amorphous HfO$_2$ surface with an OH density of 6.7 nm⁻², reaction HfCl4 → HfCl3* + Cl* at a full inhibitor layer of benzotriazole (bound by benzotriazole + OH* → C6H4N3* + H2O; 4.2 per nm²), less one molecule per cell,, cell footprint 1.19 nm², gas pressure set to 10 Pa
functional: transition-state theory on rev-vdW-DF2//r²SCAN+rVV10
remark: not checked against measurements; from a constrained structure, not a true saddle; one patch of a glass that a learned potential made; other bonds change too; the product can fall back, so it assumes a further step that takes 1 s; the top may be a constrained point on the way into the layer; with estimated vibrations
log10(net TOF / s⁻¹) at 150 °C, without competing reactions: -3.7
log10(net TOF / s⁻¹) at 250 °C, without competing reactions: -5.6
log10(net TOF / s⁻¹) at 350 °C, without competing reactions: -6.8